Calculated properties

HSE06 predicts that FeGa2N3 in Pmn21 has a calculated energy gap of 2.7 eV.